Calculated properties

Cd substituting for Al in ScAlN2 [Cm] (under +1.5% of biaxial strain in the (10-10) plane ({211} on the underlying cubic axes), 1 in 9) was studied in DFT (PBEsol), where its substitution energy equals 4.49 eV.
Se(As) in wurtzite aluminum arsenide (1 in every 18 substituted) was studied in PET-OMAD-S+D3(BJ) (machine-learned potential), where its substitution energy equals -0.58 eV.
Within PW91, Pb(In) in Li2PdIn [#216] (1 in every 8 substituted) (remark: doubtful: it includes the strain energy of another functional's geometry) is found to have a substitution energy of 0.20 eV.
Within SevenNet-0 (machine-learned potential), Se(I) (site 1 of 5) in Pb3BrI5 [#156] (1 in every 20 substituted) (remark: doubtful: it includes the strain energy of another functional's geometry) is found to have a substitution energy of 1.15 eV.